Calculations on MgCdZn3Te5 (R3m) with PBEsol yield a computed band gap of 0.95 eV.